DFT results

We ran PBEsol on Al4PAsSb2 (R3m) and found that its atomic volume is 25.2 Å3/atom.